Simulation summary

| Crystal | Theory | Energy of mixing from Cr and Fe in the Im-3m structure [meV/atom] |
|---|---|---|
| D03-ordered CrFe3 | MEAM (force field) | 80.90 |